{"compound": "Ag3Cu3Sn2", "space_group": "Pmm2", "system": "+1% biaxial strain in the (001) plane", "method": "DFT (r2SCAN)", "volume per atom [Å3/atom]": 16.7}